Q: What does HSE06 hybrid DFT give for N on Sb's site in free-standing monolayer antimonene (buckled honeycomb) (remark: such sites, shapes and spins missed their lab check)?
A: The net spin polarization N_↑ − N_↓ in the +1 charge state is 1 Bohr magnetons, the N–Sb bond length to the nearest neighbor (q = +1) is 2.13 Å, the q_Bader(N), charge state +1 is -1.34 e, the net spin polarization N_↑ − N_↓ in the 0 charge state is 0.0 Bohr magnetons, the N–Sb bond length to the nearest neighbor (q = 0) is 2.13 Å and the q_Bader(N), charge state 0 is -1.46 e.

Q: What does HSE06 hybrid DFT give for an O vacancy near the Al2O3/4H-SiC(0001) interface (2.2 Å into the amorphous Al2O3 from interface 2, the C face, (000-1), of 4H-SiC against Al2O3, at a site bonded to 3 Al) (remark: one site in one model)?
A: The net spin moment, q = 0 is 0.00 Bohr magnetons and the shortest Al-Al distance across the vacancy in charge state 0 is 2.71 Å.

Q: What does HSE06 hybrid DFT give for Sb substitutional at the Mo site of freestanding single-layer 2H-MoSe2 (remark: the spin is unsure; such sites, shapes and spins missed their lab check)?
A: The net spin polarization N_↑ − N_↓ in the +1 charge state is 2 Bohr magnetons.

Task: estimate the HSE06 hybrid DFT result for an As dangling bond (backed by one Al, one Ga and one In) with added F near the interface of Al2O3 on As-terminated In0.5Ga0.5As(001) (1.1 Å into the In0.5Ga0.5As from interface 1, the upper As-terminated (001) face of In0.5Ga0.5As against Al2O3) (remark: one site in one model; the passivant doesn't stay bonded at the defect; the defect moves or rebonds away from this site).
Answer: net spin moment, q = 0 0.00 Bohr magnetons, nearest-neighbour distance of the F atom (F–Al), q = 0 1.722 Å and IAO-based partial atomic charge on F at total charge 0 -0.59 e

Q: What does HSE06 hybrid DFT give for Ga on Sn's site in free-standing monolayer 1T-SnSe2 (remark: such sites, shapes and spins missed their lab check)?
A: The net spin polarization N_↑ − N_↓ in the 0 charge state is 1 Bohr magnetons, the Ga–Se bond length to the nearest neighbor (q = 0) is 2.46 Å, the q_Bader(Ga), charge state 0 is 1.15 e, the net spin polarization N_↑ − N_↓ in the -1 charge state is 0.0 Bohr magnetons, the Ga–Se bond length to the nearest neighbor (q = -1) is 2.64 Å and the q_Bader(Ga), charge state -1 is 1.20 e.

Q: What does HSE06 hybrid DFT give for interstitial H near the GeO2/Ge(001) interface (6.3 Å into the Ge from interface 1, bonded to 2 Ge at charge +1, bonded to 1 Ge at charge -1) (remark: one site in one model; its depth differs with its charge)?
A: The net spin moment, q = -1 is 0.00 Bohr magnetons, the nearest-neighbour distance of the H atom (H–Ge), q = -1 is 1.658 Å and the IAO-based partial atomic charge on H at total charge -1 is -0.17 e.

Q: What does HSE06 hybrid DFT give for hydrogen interstitial near the heterointerface of an amorphous HfO2 film on amorphous In3GaZn2O8 (5.6 Å into the amorphous HfO2 from interface 2, bonded to 1 Hf + 1 O at charge +1, bonded to 2 Hf at charge -1) (remark: one site in one model)?
A: The net spin moment, q = +1 is 0.00 Bohr magnetons, the nearest-neighbour distance of the H atom (H–O), q = +1 is 0.982 Å and the IAO-based partial atomic charge on H at total charge +1 is 0.37 e.

Task: estimate the HSE06 hybrid DFT result for defect complex of an oxygen vacancy and an added nitrogen atom near the a-Al2O3/a-SiO2 heterointerface (0.6 Å into the amorphous Al2O3 from interface 1) (remark: one site in one model).
Answer: net spin moment, q = 0 1 Bohr magnetons, nearest-neighbour distance of the N atom (N–Si), q = 0 1.694 Å, IAO-based partial atomic charge on N at total charge 0 -0.79 e and largest Hirshfeld-projected spin on any one atom, an N atom, charge state 0 0.76 Bohr magnetons

Q: What does HSE06 hybrid DFT give for CH on Te's site in free-standing monolayer 2H-MoTe2 (remark: such sites, shapes and spins missed their lab check)?
A: The net spin polarization N_↑ − N_↓ in the +1 charge state is 0.0 Bohr magnetons, the net spin polarization N_↑ − N_↓ in the 0 charge state is 1 Bohr magnetons and the net spin polarization N_↑ − N_↓ in the -1 charge state is 0.0 Bohr magnetons.

Task: estimate the HSE06 hybrid DFT result for interstitial H near the interface of amorphous Al2O3 on β-Ga2O3(-201) (4.0 Å into the β-Ga2O3 from interface 2, bonded to 1 O at charge +1, bonded to 2 Ga at charge -1) (remark: one site in one model).
Answer: net spin moment, q = -1 0.00 Bohr magnetons, nearest-neighbour distance of the H atom (H–Ga), q = -1 1.679 Å and IAO-based partial atomic charge on H at total charge -1 -0.16 e

Q: What does HSE06 hybrid DFT give for a dangling bond on twofold Si-coordinated N with H added near the Si3N4/Si(001) interface (4.4 Å into the amorphous Si3N4 from interface 1) (remark: one site in one model)?
A: The net spin moment, q = 0 is 0.00 Bohr magnetons.

Task: estimate the HSE06 hybrid DFT result for an O vacancy with added H near the interface of La-doped HfO2/SiO2 on Si(001) (0.2 Å into the amorphous HfO2 from interface 2, the first interface of SiO2 with HfO2) (remark: one site in one model).
Answer: net spin moment, q = +1 0.00 Bohr magnetons, nearest-neighbour distance of the H atom (H–Si), q = +1 1.487 Å and IAO-based partial atomic charge on H at total charge +1 -0.17 e

Q: What does HSE06 hybrid DFT give for Sn on In's site beside a vacancy of Se in free-standing monolayer InSe (remark: such sites, shapes and spins missed their lab check)?
A: The net spin polarization N_↑ − N_↓ in the +2 charge state is 1 Bohr magnetons, the Sn–Se bond length to the nearest neighbor (q = +2) is 2.61 Å, the q_Bader(Sn), charge state +2 is 0.54 e, the net spin polarization N_↑ − N_↓ in the +1 charge state is 0.0 Bohr magnetons, the Sn–Se bond length to the nearest neighbor (q = +1) is 2.68 Å and the q_Bader(Sn), charge state +1 is 0.42 e.

Task: estimate the HSE06 hybrid DFT result for an O vacancy with added H near the interface of amorphous SiO2 on amorphous InGaZnO4 (2.2 Å into the amorphous InGaZnO4 from interface 2) (remark: one site in one model; the passivant doesn't stay bonded at the defect).
Answer: net spin moment, q = +3 0.00 Bohr magnetons, nearest-neighbour distance of the H atom (H–O), q = +3 0.982 Å and IAO-based partial atomic charge on H at total charge +3 0.39 e

Task: estimate the HSE06+D3(BJ) result for interstitial hydrogen near the interface between amorphous HfO2 and monolayer WSe2 (6.7 Å into the amorphous HfO2 from interface 2, bonded to 1 O at charge +1, bonded to 2 Hf at charge -1) (remark: one site in one model).
Answer: net spin moment, q = +1 0.00 Bohr magnetons, nearest-neighbour distance of the H atom (H–O), q = +1 0.986 Å and IAO-based partial atomic charge on H at total charge +1 0.36 e

Q: What does HSE06 hybrid DFT give for Co interstitial within a freestanding 2H-WS2 monolayer (remark: the same atoms are lower as another defect; such sites, shapes and spins missed their lab check)?
A: The net spin polarization N_↑ − N_↓ in the 0 charge state is 3 Bohr magnetons, the Co–S bond length to the nearest neighbor (q = 0) is 2.08 Å and the q_Bader(Co), charge state 0 is 0.59 e.

Q: What does HSE06 hybrid DFT give for Ge on In's site with added H near the interface of amorphous Al2O3 on amorphous In3GaZn2O8 (2.3 Å into the amorphous In3GaZn2O8 from interface 1) (remark: one site in one model)?
A: The net spin moment, q = +2 is 0.00 Bohr magnetons.

Q: What does RPBE-D3(0) on r²SCAN+rVV10 geometries give for one H2 molecule on free-standing monolayer h-BN with a single B vacancy (in its physisorption well) (remark: the molecule can also react with the sheet)?
A: The total magnetic moment is 1 Bohr magnetons, the size of the largest atomic moment that opposes the main one (in its PAW sphere) is 0.42 μB and the size of the largest atomic moment (in its PAW sphere) is 0.53 μB.

Q: What does HSE06 hybrid DFT give for an adatom of O on free-standing monolayer 1T-ZrSe2 (remark: the same atoms are lower as another defect; such sites, shapes and spins missed their lab check)?
A: The net spin polarization N_↑ − N_↓ in the -2 charge state is 0.0 Bohr magnetons, the O–Zr bond length to the nearest neighbor (q = -2) is 1.75 Å, the out-of-plane height of O above the monolayer's outer atomic plane in the -2 charge state is 1.22 Å and the q_Bader(O), charge state -2 is -1.02 e.

Q: What does HSE06 hybrid DFT give for interstitial O near the interface of amorphous Al2O3 on amorphous InGaZn4O7 (7.0 Å into the amorphous InGaZn4O7 from interface 2, bonded to 1 In + 3 Zn at charge +2, bonded to 1 Ga + 2 In + 1 Zn at charge -2) (remark: one site in one model; the defect moves or rebonds away from this site)?
A: The net spin moment, q = -2 is 0.00 Bohr magnetons, the nearest-neighbour distance of the O atom (O–Zn), q = -2 is 1.973 Å and the IAO-based partial atomic charge on O at total charge -2 is -0.96 e.

Q: What does HSE06 hybrid DFT give for P_S defect in a free-standing 1T-HfS2 monolayer (remark: such sites, shapes and spins missed their lab check)?
A: The net spin polarization N_↑ − N_↓ in the 0 charge state is 1 Bohr magnetons, the P–Hf bond length to the nearest neighbor (q = 0) is 2.59 Å, the q_Bader(P), charge state 0 is -1.00 e, the net spin polarization N_↑ − N_↓ in the -1 charge state is 0.0 Bohr magnetons, the P–Hf bond length to the nearest neighbor (q = -1) is 2.51 Å and the q_Bader(P), charge state -1 is -1.31 e.

Q: What does HSE06 hybrid DFT give for an N vacancy near the SiO2/Si3N4 interface (3.6 Å into the amorphous Si3N4 from interface 2, at a site bonded to 3 Si) (remark: one site in one model)?
A: The net spin moment, q = +1 is 0.00 Bohr magnetons and the shortest Si-Si distance across the vacancy in charge state +1 is 3.25 Å.

Task: estimate the HSE06 hybrid DFT result for B_Si + H near the SiO2/Si(001) interface (3.7 Å into the Si from interface 1) (remark: one site in one model; the passivant doesn't stay bonded at the defect; its depth differs with its charge).
Answer: net spin moment, q = -1 1 Bohr magnetons and largest Hirshfeld-projected spin on any one atom, an Si atom, charge state -1 0.47 Bohr magnetons

Task: estimate the HSE06 hybrid DFT result for an adatom of Ti on free-standing pentagonal monolayer PdS2 (remark: such sites, shapes and spins missed their lab check).
Answer: net spin polarization N_↑ − N_↓ in the +1 charge state 1 Bohr magnetons, Ti–S bond length to the nearest neighbor (q = +1) 2.23 Å, q_Bader(Ti), charge state +1 1.62 e, net spin polarization N_↑ − N_↓ in the 0 charge state 0.0 Bohr magnetons, Ti–S bond length to the nearest neighbor (q = 0) 2.14 Å and q_Bader(Ti), charge state 0 1.76 e